{"formula": "amorphous HfO2 film surface with an areal OH density of 6.7/nm²", "case": "reaction Hf(NMe2)4 → HfC8H24N4(H)* (in which the surface's O-H bond parts, with what it took from the surface in brackets; Hf(NMe2)4 = tetrakis(dimethylamido)hafnium) at a full inhibitor layer of pinacolborane (bound by HBpin + H* → BC6H12O2* + H2; 3.3 per nm²), 1.19 nm² cell", "xc": "ωB97M-V//r2SCAN+rVV10", "remark": "not checked against measurements; one patch of a glass that a learned potential made", "ΔE_rxn (separated reactants → adsorbed products) [eV]": 0.95}
{"formula": "amorphous SiO2 film surface with an areal OH density of 4.1/nm²", "case": "HfCl4 adsorbed on a full inhibitor layer of phenylphosphonic acid (bound by PhPO3H2 + OH* → PC6H6O3* + H2O; 3.4 per nm²), less one molecule per cell,, 1.45 nm² cell", "xc": "transition-state theory on HSE06-D3(BJ)//r2SCAN+rVV10", "remark": "not checked against measurements; one patch of a glass that a learned potential made; the slab has a lower form; with estimated vibrations", "Ea(molecular desorption, 250 °C) in the Arrhenius rate law [eV]": 2.02, "common logarithm of k_des in s⁻¹ for the molecularly adsorbed species leaving intact at 150 °C": -6.1, "common logarithm of k_des in s⁻¹ for the molecularly adsorbed species leaving intact at 250 °C": -1.5, "common logarithm of k_des in s⁻¹ for the molecularly adsorbed species leaving intact at 350 °C": 1.6}
{"formula": "bare Cu(111)", "case": "reaction Ta(NtBu)(NMe2)3 → Ta(NtBu)(NMe2)2* + NMe2* (Ta(NtBu)(NMe2)3 = (tert-butylimido)tris(dimethylamido)tantalum) at a full inhibitor layer of butanethiol (bound by BuSH → C4H9S* + ½ H2; 6.1 per nm²), less one molecule per cell,, 1.48 nm² cell, gas at 10 Pa", "xc": "transition-state theory on r2SCAN+rVV10", "remark": "not checked against measurements; a surface atom is drawn up, over an unknown barrier; an inhibitor lifts off the surface, over an unknown barrier; an unconfirmed saddle; includes a rearrangement of the surface; the inhibitors move aside, over an unknown barrier; with estimated vibrations", "log10(A / s⁻¹) for the reaction from the adsorbed state at 250 °C": 10.5, "log10 of the rate constant from the adsorbed state in s⁻¹ at 250 °C": -15.9}
{"formula": "hydroxylated h-La2O3(0001) with 10.0 OH nm⁻²", "case": "reaction [C6H5N]H* + Hf(NMe2)4 → [C6H5N]Hf(NMe2)3* + HNMe2 (Hf(NMe2)4 = tetrakis(dimethylamido)hafnium) at a full inhibitor layer of aniline (bound by aniline + OH* → C6H6N* + H2O; 3.3 per nm²), 1.20 nm² cell, gas at 10 Pa", "xc": "transition-state theory on r2SCAN+rVV10", "remark": "not checked against measurements; a higher saddle may lie on the way; an unconfirmed saddle; other bonds change too; the slab has a lower form; the surface has many forms, and lower ones may exist; the true top may be higher; with estimated vibrations", "Arrhenius parameter Ea for the rate constant from the adsorbed state at 250 °C [eV]": 1.49, "log10(A / s⁻¹) for the reaction from the adsorbed state at 250 °C": 10.5, "log10 of the rate constant from the adsorbed state in s⁻¹ at 250 °C": -3.9, "log10 of the probability of reaction per gas-surface collision at 250 °C": -20.3}
{"formula": "clean tungsten (110) surface", "case": "MoCl5 adsorbed on a full inhibitor layer of acetone (bound by acetone → C3H5O* + ½ H2; 4.7 per nm²), less one molecule per cell,, 1.48 nm² cell", "xc": "transition-state theory on rev-vdW-DF2//r2SCAN+rVV10", "remark": "not checked against measurements; the inhibitors move aside, over an unknown barrier; with estimated vibrations", "Ea(molecular desorption, 400 °C) in the Arrhenius rate law [eV]": 2.48, "common logarithm of k_des in s⁻¹ for the molecularly adsorbed species leaving intact at 250 °C": -5.3, "common logarithm of k_des in s⁻¹ for the molecularly adsorbed species leaving intact at 400 °C": 0.1, "common logarithm of k_des in s⁻¹ for the molecularly adsorbed species leaving intact at 550 °C": 3.5}
{"formula": "bare Ru(0001)", "case": "reaction Ru(tmm)(CO)3 → C7H5O3Ru* + H* (by C-H scission; Ru(tmm)(CO)3 = tricarbonyl(trimethylenemethane)ruthenium) at a full inhibitor layer of octylphosphonic acid (bound by OctPO3H2 → PC8H18O3* + ½ H2; 5.7 per nm²), 1.57 nm² cell", "xc": "optB88-vdW//r2SCAN+rVV10", "remark": "not checked against measurements; an inhibitor lifts off the surface, over an unknown barrier; from a constrained structure, not a true saddle; includes a rearrangement of the surface; the inhibitors move aside, over an unknown barrier", "transition-state energy referenced to the reactants at infinite separation [eV]": 8.52, "barrier height measured from the adsorbed state [eV]": 8.99, "ΔETS, inhibited minus uninhibited surface, each at its best site [eV]": 11.24}
{"formula": "bare TiN(100)", "case": "reaction [C6H5S]* + Mo(CO)6 → [C6H5S]Mo(CO)5* + CO at a full inhibitor layer of benzenethiol (bound by PhSH → C6H5S* + ½ H2; 2.8 per nm²), less one molecule per cell,, 1.78 nm² cell", "xc": "optB88-vdW//r2SCAN+rVV10", "remark": "not checked against measurements", "transition-state energy referenced to the reactants at infinite separation [eV]": 0.23, "ΔE_rxn (separated reactants → adsorbed products) [eV]": -0.11, "ΔEr for non-interacting reactants going to non-interacting products [eV]": -0.21}
{"formula": "amorphous MoO3 with 4.1 OH per nm² (a model of molybdenum's native oxide), carrying the product of O-H* + Ru(EtCp)(dmpd) → O-Ru(EtCp)* + Hdmpd", "case": "reaction Ru(EtCp)* + H2 → RuH(EtCp)* + H* (with that H on an atom that held the fragment), 1.46 nm² cell", "xc": "r2SCAN+rVV10", "remark": "not checked against measurements; from a constrained structure, not a true saddle; one patch of a glass that a learned potential made; the precursor's own reaction is doubtful", "barrier height measured from the adsorbed state [eV]": 0.71, "transition-state energy referenced to the reactants at infinite separation [eV]": 0.63}
{"formula": "amorphous Al2O3 film surface with an areal OH density of 7.2/nm²", "case": "reaction C11H19O2* + H2 → Hthd + H* at a full inhibitor layer of 2,2,6,6-tetramethyl-3,5-heptanedione (enol) (bound by Hthd + OH* → C11H19O2* + H2O; 1.8 per nm²), 1.11 nm² cell", "xc": "r2SCAN+rVV10", "remark": "crowded by its periodic images; one patch of a glass that a learned potential made; the slab has a lower form", "ZPE correction to the transition-state energy, relative to the separated reactants [eV]": 0.14}